Calculated properties

Zr10WSb5 [#97]
functional: DFT-r2SCAN
shortest W–Sb bond length: 2.82 Å
NN Zr–Zr separation: 2.82 Å
shortest Zr–W bond length: 2.90 Å
shortest Zr–Sb bond length: 2.93 Å

NaOsCl6 [#84]
functional: r2SCAN+rVV10
shortest Os–Cl bond length: 2.31 Å
shortest Na–Cl bond length: 2.75 Å

K2MgPuCl6 [#14]
functional: r2SCAN+U
shortest Mg–Cl bond length: 2.51 Å
shortest Pu–Cl bond length: 2.86 Å
shortest K–Cl bond length: 3.14 Å

Y12Co6Al [#204]
functional: DFT-r2SCAN
NN Co–Co separation: 2.17 Å
shortest Y–Co bond length: 2.73 Å
shortest Y–Al bond length: 3.46 Å